Computed values

According to HSE06, a C(i) center in diamond cubic Si (total magnetic moment 0 μB for q = 0 and 1 μB for q = -1) (remark: such energies were too low in their lab check) has an Eem for electron capture at q = 0 (vertical, if radiative) of 0.06 eV, a vertical defect-to-conduction-band transition energy, initial charge -1 of 0.29 eV, a vertical emission energy for radiative capture of a hole by the defect in charge state -1 of 0.85 eV and a vertical optical transition energy for hole ionization at q = 0 of 1.08 eV.